Calculated properties

compound; symmetry; case; method; remark; result
tetragonal NbFe4Pt5(110) surface; P4/mmm, no. 123; 7.7 Å thick film; HSE06 hybrid DFT; -; "electronic density of states near the Fermi level (within about 0.2 eV) 0.324 states/eV per atom; spin polarization ratio near the Fermi energy -22.93 %; largest local spin magnetic moment μ_spin 3.575 μ_B"
rhombohedral Mg5In; R32, no. 155; -; r²SCAN+SOC; -; electronic density of states near the Fermi level (within about 0.2 eV) 0.405 states/eV per atom
hexagonal Sc2InSe; P63/mmc, no. 194; -; r2SCAN meta-GGA; -; electronic density of states near the Fermi level (within about 0.2 eV) 0.575 states/eV per atom
Ir6NiGa5; -; slab model of the (001) surface, film thickness ~13 Å, {110}-oriented with respect to the parent cubic axes, In in place of the outermost Ga; TM; -; "electronic density of states near the Fermi level (within about 0.2 eV) 0.466 states/eV per atom; spin polarization ratio near the Fermi energy -9.97 %; largest local spin magnetic moment μ_spin 0.797 μ_B"
hexagonal Au2Sb; P63/mmc, no. 194; -; DFT (PBEsol); -; electronic density of states near the Fermi level (within about 0.2 eV) 0.340 states/eV per atom
hexagonal Ti3Ir2In3(10-10) surface; P-62m, no. 189; 6.3 Å thick film; DFT (PBEsol); -; electronic density of states near the Fermi level (within about 0.2 eV) 0.807 states/eV per atom
monoclinic SrY4Se5(100) surface; C2/m, no. 12; 11.8 Å thick film; HSE06 hybrid DFT; -; electronic density of states near the Fermi level (within about 0.2 eV) 0.336 states/eV per atom
Ba2Au6AgZn; C2/m; (010) surface, 13.8 Å film; r2SCAN meta-GGA; -; electronic density of states near the Fermi level (within about 0.2 eV) 0.281 states/eV per atom
cubic CaLaAuZn(110) surface; F-43m, no. 216; 5.2 Å thick film; DFT (PBEsol); -; electronic density of states near the Fermi level (within about 0.2 eV) 0.956 states/eV per atom
Hf6GaBi2; P-62m; (10-10) surface, 6.6 Å film; r²SCAN+SOC; -; electronic density of states near the Fermi level (within about 0.2 eV) 0.979 states/eV per atom
AlB2-type YSi2(10-11) surface; -; 15.7 Å thick film; MS-PBEl; -; electronic density of states near the Fermi level (within about 0.2 eV) 0.516 states/eV per atom
tetragonal TiW2Mn(100) surface; P4/nmm, no. 129; 4.3 Å thick film; r2SCAN meta-GGA; doubtful; "electronic density of states near the Fermi level (within about 0.2 eV) 1.004 states/eV per atom; spin polarization ratio near the Fermi energy -30.04 %; largest local spin magnetic moment μ_spin 3.376 μ_B"
rhombohedral CaYSeS(11-20) surface; R3m, no. 160; 7.9 Å thick film; HISS; -; electronic density of states near the Fermi level (within about 0.2 eV) 0.515 states/eV per atom
orthorhombic MnFe2Co2(010) surface; Fmmm, no. 69; 7.9 Å thick film; r2SCAN meta-GGA; -; "electronic density of states near the Fermi level (within about 0.2 eV) 0.640 states/eV per atom; spin polarization ratio near the Fermi energy -58.76 %; largest local spin magnetic moment μ_spin 3.994 μ_B"
cubic TiNbVSn(110) surface; F-43m, no. 216; 9.1 Å thick film; DFT (PBEsol); -; "electronic density of states near the Fermi level (within about 0.2 eV) 0.871 states/eV per atom; spin polarization ratio near the Fermi energy 1.55 %; largest local spin magnetic moment μ_spin 1.169 μ_B"
tetragonal Mg3Au2In(101) surface; P4/mmm, no. 123; 9.5 Å thick film; DFT-LDA; doubtful; electronic density of states near the Fermi level (within about 0.2 eV) 0.342 states/eV per atom
Ta5Nb2Ni6; -; slab model of the (10-11) surface, roughly 8 angstroms thick, using the ordered phase's crystallographic axes; HSE06 hybrid DFT; -; electronic density of states near the Fermi level (within about 0.2 eV) 0.643 states/eV per atom
monoclinic In2AlF6(010) surface; C2/m, no. 12; 14.5 Å thick film; DFT (PBEsol); -; electronic density of states near the Fermi level (within about 0.2 eV) 0.060 states/eV per atom
cubic Pt3O4(111) surface; Pm-3n, no. 223; 4.8 Å thick film; DFT-LDA; -; electronic density of states near the Fermi level (within about 0.2 eV) 1.298 states/eV per atom
RhAs; -; slab model of the (100) surface, approx. thickness 11 Å, Zr instead of the outermost As; r2SCAN meta-GGA; -; electronic density of states near the Fermi level (within about 0.2 eV) 0.387 states/eV per atom
hexagonal Ba3RuN3(0001) surface; P63/m, no. 176; 5.5 Å thick film; HSE06 hybrid DFT; -; electronic density of states near the Fermi level (within about 0.2 eV) 1.031 states/eV per atom
orthorhombic SrMg2Pt(001) surface; Cmcm, no. 63; 8.1 Å thick film; v2-sregTM; -; electronic density of states near the Fermi level (within about 0.2 eV) 0.578 states/eV per atom
tetragonal BaGaSbF; P4/nmm, no. 129; -; r2SCAN meta-GGA; -; electronic density of states near the Fermi level (within about 0.2 eV) 0.177 states/eV per atom
TaWSi; -; (010) film, about 9 Å thick ({100} on the underlying tetragonal axes); DFT-LDA; -; electronic density of states near the Fermi level (within about 0.2 eV) 0.871 states/eV per atom
B19′ NiTi(001) surface; -; 13.9 Å thick film; HSE06 hybrid DFT; -; electronic density of states near the Fermi level (within about 0.2 eV) 0.350 states/eV per atom
rhombohedral Ti4C3Bi(11-20) surface; R-3m, no. 166; 4.7 Å thick film; DFT-LDA; -; electronic density of states near the Fermi level (within about 0.2 eV) 0.618 states/eV per atom
tetragonal Ba2SrMg; P4/mmm, no. 123; -; DFT (PBEsol); -; "electronic density of states near the Fermi level (within about 0.2 eV) 1.259 states/eV per atom; avg. Fermi velocity v_F 2.427 10⁵ m/s; G_VRH 8.15 GPa; Hill Young's modulus E_H 20.19 GPa; elastic constant C11 23.33 GPa; elastic constant C12 5.96 GPa"
cubic ZrRhZnIn(110) surface; F-43m, no. 216; 4.6 Å thick film; HSE06 hybrid DFT; -; electronic density of states near the Fermi level (within about 0.2 eV) 0.656 states/eV per atom
MnRu3; Pmmn; -; DFT (PBEsol); -; electronic density of states near the Fermi level (within about 0.2 eV) 0.915 states/eV per atom
tetragonal SrNiGa3(100) surface; I4mm, no. 107; 10.7 Å thick film; HSE12s; doubtful; electronic density of states near the Fermi level (within about 0.2 eV) 0.456 states/eV per atom
β-Nb2C(11-20) surface; -; 5.4 Å thick film; r2SCAN meta-GGA; -; electronic density of states near the Fermi level (within about 0.2 eV) 0.924 states/eV per atom
tetragonal RhPt3(110) surface; P4/mmm, no. 123; 3.9 Å thick film; DFT-LDA; -; electronic density of states near the Fermi level (within about 0.2 eV) 1.634 states/eV per atom